## BiSb3Se2Te4, isolated sheet, +0.8% in-plane uniaxial strain perpendicular to the shortest lattice vector
PBEsol results
electron affinity (EA): 4.5 eV

## SnCdSSe, isolated sheet
PBEsol results
electron affinity (EA): 3.7 eV

## RuNiCl6, isolated sheet, +1% in-plane biaxial strain
RPBE results
electron affinity (EA): 5.8 eV

## SnO, sheet
RPBE results
electron affinity (EA): 1.9 eV

## GeBi2STe3, isolated sheet
PBEsol results
remark: doubtful
electron affinity (EA): 4.5 eV

## ZrSe2 (zirconium(IV) selenide), isolated sheet
LDA results
electron affinity (EA): 5.4 eV

## Pb3GeSSe2Te, sheet
PBE results
remark: doubtful
electron affinity (EA): 3.5 eV

## HfSn2S5Se, isolated sheet, +2.4% in-plane biaxial strain
PBE0@PBE results
electron affinity (EA): 5.0 eV

## Sb2SeTe2, isolated sheet
HSEsol results
remark: doubtful
electron affinity (EA): 4.6 eV

## Sn3CdO4, isolated sheet, lattice parameters set to Sn3ZnO4 values
HSE06@PBE results
remark: doubtful
electron affinity (EA): 3.7 eV

## Hf2TiSnS8, isolated sheet, +1.5% in-plane uniaxial strain perpendicular to the shortest lattice vector
HSEsol results
electron affinity (EA): 5.6 eV

## ordered In0.5Ga0.5Te, isolated sheet
PBE results
electron affinity (EA): 4.2 eV

## As (arsenic), isolated sheet, +3% in-plane uniaxial strain perpendicular to the shortest lattice vector, other dimensions fixed
HSE06 results
electron affinity (EA): 3.6 eV

## Al4TeSe2S, isolated sheet, +4% in-plane uniaxial strain perpendicular to the shortest lattice vector
r2SCAN results
remark: doubtful
electron affinity (EA): 3.8 eV

## Sn3ICl5, isolated sheet
HSE06@PBE results
remark: doubtful
electron affinity (EA): 3.8 eV

## In2Ga2SSe3, sheet
r2SCAN results
remark: doubtful
electron affinity (EA): 4.3 eV